Computed values

Ca1 Ge2 O7 Ti1 [C2]
functional: r2SCAN meta-GGA
hole mass (at 5° from [10−1]): 1.5 m_e
hole mass (at 15° from [101]): 7.7 m_e
hole mass (along b): 8.6 m_e

Na3Tb2SbTe6 [C2/m]
functional: r2SCAN+rVV10 shifted to the HSE06 gap
refractive index at long wavelengths: 2.96
electronic permittivity: 8.78
refractive index at 589 nm: 3.59
birefringence at long wavelengths: 0.265
birefringence at 589 nm: 0.595
onset of direct absorption at 1 per μm: 2.39 eV

La5As4P [Immm]
functional: r2SCAN+rVV10
bulk over shear modulus: 1.60
longitudinal sound speed: 4.78 km/s
transverse sound speed: 2.79 km/s
mean sound speed: 3.09 km/s
Debye temperature: 299 K
minimum lattice thermal conductivity: 0.61 W/(m K)

FeIr5 [P2/m]
functional: r2SCAN meta-GGA
remark: metallic, and in good metals electrons carry most of the heat
bulk over shear modulus: 1.71
longitudinal sound speed: 5.40 km/s
transverse sound speed: 3.09 km/s
mean sound speed: 3.44 km/s
Debye temperature: 425 K
minimum lattice thermal conductivity: 1.1 W/(m K)

Ba4 In3 Sn1 [Pmm2]
functional: r2SCAN meta-GGA
resistivity times mean free path along worst axis: 203 ×10⁻¹⁶ Ω m²
spin polarisation of current: 18 %

zinc-blende CoO [F-43m]
functional: r2SCAN+U
calculated least direct gap: 1.59 eV

Al1 B2 Ni5 Zn2 [P4/mbm]
functional: r2SCAN meta-GGA
reflectance (450 nm): 43 %
reflectance (550 nm): 54 %
reflectance (633 nm): 56 %
reflectance (650 nm): 57 %

Ca6 H1 N1 Sn2 [Fm-3m]
functional: r2SCAN meta-GGA
electrons per atom (filled shells, H 1s): 1.7
band centre from the valence band top (filled shells, H 1s): -5.05 eV

Cr1 Fe2 O5 [Cmcm]
functional: r2SCAN+U
calculated least direct gap: 0.92 eV

CdSbS2Cl [Pnma]
functional: r2SCAN meta-GGA
electron mass (along b): 0.18 m_e
electron mass (along a): 0.92 m_e
electron mass (along c): 4.7 m_e

Co2 Cr1 W1 [P4/mmm]
functional: r2SCAN meta-GGA
electrons per atom (filled shells, W 5d): 5.0
band centre from the Fermi level (filled shells, W 5d): -3.29 eV
electrons per atom (filled shells, Cr 3d): 5.2
band centre from the Fermi level (filled shells, Cr 3d): -2.18 eV
electrons per atom (filled shells, Co 3d): 7.8
band centre from the Fermi level (filled shells, Co 3d): -2.05 eV

Br12 Ca1 Cd3 Rb4 [Im-3m]
functional: r2SCAN+rVV10
mean electron effective mass: 0.29 electron masses